monoclinic As1 P1 Sn1 Sr2 in #11 by r2SCAN+rVV10 -> electrons per atom (filled shells, Sn 5s) 1.5, band centre from the valence band top (filled shells, Sn 5s) -7.21 eV, electrons per atom (filled shells, Sn 5p) 2.6, electrons per atom (filled shells, As 4s) 1.7, band centre from the valence band top (filled shells, As 4s) -10.43 eV, electrons per atom (filled shells, As 4p) 4.2
tetragonal F8 Gd1 Li2 Y1 in #82 by r²SCAN -> electrons per atom (filled shells, Gd 5d) 0.9, band centre from the valence band top (filled shells, Gd 5d) -2.34 eV, electrons per atom (filled shells, Gd 4f) 7.0, band centre from the valence band top (filled shells, Gd 4f) -0.50 eV, electrons per atom (filled shells, Y 4d) 0.9, band centre from the valence band top (filled shells, Y 4d) -2.34 eV
tetragonal Ag1 Au12 Pd3 in #123 by r²SCAN -> electrons per atom (filled shells, Pd 4d) 9.5, band centre from the Fermi level (filled shells, Pd 4d) -2.03 eV, electrons per atom (filled shells, Ag 4d) 9.9, band centre from the Fermi level (filled shells, Ag 4d) -4.52 eV, electrons per atom (filled shells, Au 5d) 9.8, band centre from the Fermi level (filled shells, Au 5d) -4.13 eV
Ni6Cu5Sb in P2/m by r²SCAN -> electrons per atom (filled shells, Ni 3d) 9.0, band centre from the Fermi level (filled shells, Ni 3d) -1.60 eV, electrons per atom (filled shells, Cu 3d) 9.7, band centre from the Fermi level (filled shells, Cu 3d) -2.91 eV, electrons per atom (filled shells, Sb 5s) 1.6, band centre from the Fermi level (filled shells, Sb 5s) -11.07 eV
orthorhombic Ac1 Li1 N4 Np2 in #63 by r²SCAN -> electrons per atom (filled shells, Ac 6d) 1.3, band centre from the Fermi level (filled shells, Ac 6d) -3.06 eV, electrons per atom (filled shells, Ac 5f) 0.3, band centre from the Fermi level (filled shells, Ac 5f) -2.88 eV, electrons per atom (filled shells, Np 6d) 1.7, band centre from the Fermi level (filled shells, Np 6d) -3.42 eV
orthorhombic La1 O3 Pt1 in #57 by r²SCAN -> electrons per atom (filled shells, La 5d) 1.1, band centre from the valence band top (filled shells, La 5d) -3.37 eV, electrons per atom (filled shells, La 4f) 0.2, band centre from the valence band top (filled shells, La 4f) -2.13 eV, electrons per atom (filled shells, Pt 5d) 7.9, band centre from the valence band top (filled shells, Pt 5d) -2.87 eV
AsTe2 in Pnma by r2SCAN+rVV10 -> electrons per atom (filled shells, As 4s) 1.9, band centre from the Fermi level (filled shells, As 4s) -10.75 eV, electrons per atom (filled shells, As 4p) 3.1, band centre from the Fermi level (filled shells, As 4p) -3.88 eV, electrons per atom (filled shells, Te 5s) 1.9, band centre from the Fermi level (filled shells, Te 5s) -11.28 eV
monoclinic Ce1 K2 O4 Pu1 in #10 by r2SCAN+U -> electrons per atom (filled shells, K 3p) 5.9, band centre from the valence band top (filled shells, K 3p) -15.35 eV, electrons per atom (filled shells, Ce 5d) 1.2, band centre from the valence band top (filled shells, Ce 5d) -4.54 eV, electrons per atom (filled shells, Ce 4f) 1.2, band centre from the valence band top (filled shells, Ce 4f) -0.50 eV